compound  symmetry  case  theory  remark  result
4H-SiC  P63mc  Mg on Si's site next to interstitial C, on the quasi-cubic site of Si, net spin 1 μB at charge +1 and 0 μB at charge 0, in a metastable form at charge 0  HSE06 hybrid DFT  it has rearranged away from the named sites; such values missed their lab check  E(q = +1, Req of q = 0) − E(q = +1, Req of q = +1) 0.75 eV; S (q = +1, from the q = 0 geometry) 14; effective vibrational quantum ħΩ at charge +1 along the generalized coordinate Q between charge states +1 and 0 50 meV; E(q = 0, Req of q = +1) − E(q = 0, Req of q = 0) 0.65 eV; S (q = 0, from the q = +1 geometry) 12; effective vibrational quantum ħΩ at charge 0 along the generalized coordinate Q between charge states +1 and 0 50 meV
H/Si(100)-(2×1) at 1 ML coverage (one H on each dimerized Si)  -  band of the bend of CH bonded to two C (the 5th highest in wavenumber of 9 such; 2 modes per cell) at the reacting site after the step Si-H* + SiPh(OMe)3 → Si-SiPh(OMe)2* + MeOH, 1.2 nm² supercell  DFT (PBEsol)  not checked against measurements; the product may have lower forms  infrared intensity per cell for polarization perpendicular to the surface 0.0 km/mol